With DFT-PBEsol, we obtain for Ta2W3Mo4 (space group P-3m1) (remark: without LO-TO splitting) a top optical phonon of 253 cm⁻¹.